- the gas-phase dissociative electron attachment e⁻ + BMe2(StBu) → BMe(StBu)⁻ + CH3: CCSD(T)//ωB97X-D3(BJ) (remark: not checked against measurements) thermochemical threshold at 0 K 3.59 eV
- HfO$_2$ glass, reaction Hf-O + H2S → Hf-SH + H-O of one molecule with one Hf-O bond, lowest-lying among such bonds considered: rev-vdW-DF2 on r²SCAN+rVV10 geometries (remark: the same calculation in r2SCAN+rVV10 missed its lab check on reaction energies; a learned potential made the glass; the search is unsure in glasses with a metal; the attacked bond doesn't fully break) energy of the product minus that of the free molecule plus the empty glass 0.22 eV
- gaseous W(CO)5(PMe3), name: pentacarbonyl(trimethylphosphine)tungsten: ωB97M-V//ωB97X-D3(BJ) (remark: more diffuse functions might bind the anion more) C-centred 2p character of the orbital holding the additional electron in the structurally relaxed anion 57 %, O-centred 2p character of the orbital holding the additional electron in the structurally relaxed anion 24 %, P-centred 3s character of the orbital holding the additional electron in the structurally relaxed anion 6 %, weight of the relaxed anion's excess-electron orbital outside the span of the occupied free-atom shells 9 %, rms radius of the anion orbital holding the extra electron after geometry relaxation 3.0 angstrom
- Ir(111) with no preadsorbed species, band of the skeletal bend at CH bonded to two C and Ir (mixed with the Ir-C stretch of CH bonded to two C and Ir; the 2nd highest in wavenumber of 4 such; one mode per cell) at the reacting site after the step RuCp2 → Ru(C5H5)* + C5H5*, simulation cell of 1.0 nm²: r²SCAN+rVV10 (remark: the product may have lower forms) relative contribution of the named vibration to the band 69 %